Calculated properties

With r2SCAN+rVV10, we obtain for rhombohedral Zr25Ni2Br48 (space group R3m, no. 160) an average volume per atom of 25 Å^3/atom.
Calculations on tetragonal La2BaTl2O7 (space group P42/mnm, no. 136) with HSE06 yield a calculated Eg of 1.5 eV.